When TeO2(110) contacted by Ta5Si3(110) is calculated with r²SCAN+rVV10 with HSE06 band edges (remark: this method failed a lab check: a barrier's change between two metals on one substrate), the electron barrier height is 2.12 eV and the hole barrier height is 2.01 eV.

When MgBe2N2(10-11) contacted by TiAl(110) is calculated with r²SCAN+rVV10 with HSE06 band edges (remark: this method failed a lab check: a barrier's change between two metals on one substrate), the electron barrier height is 3.03 eV and the hole barrier height is 2.39 eV.

We ran r²SCAN+rVV10 with HSE06 band edges on zinc-blende BN(110) contacted by HfW2(100) (remark: this method failed a lab check: a barrier's change between two metals on one substrate) and found that its electron barrier height is 3.12 eV and its hole barrier height is 2.67 eV.

When Sr3P2O8(0001) contacted by Rh(111) is calculated with r²SCAN+rVV10 with HSE06 band edges (remark: this method failed a lab check: a barrier's change between two metals on one substrate), the electron barrier height is 4.70 eV and the hole barrier height is 2.84 eV.